DFT results

We ran HSE06 on a lanthanum–scandium defect pair (LaZr–ScHf) in hafnium zirconate [Pc, monoclinic] (polar orthorhombic phase, Hf and Zr in alternate (001) planes, charge -1, spin 1/2, about C1 symmetry, nucleus: Sc with 7 O at 2.03 to 2.40 Å, part of the defect, 2.09 Å from the atom with the most spin) (remark: transition-metal guests' couplings missed their lab check; this charge is never the stable one) and found that its Fermi contact hyperfine coupling of ⁴⁵Sc is -16.7 MHz and its axial anisotropic part b of the scandium-45 hyperfine tensor (A∥ = a + 2b) is 1.17 MHz.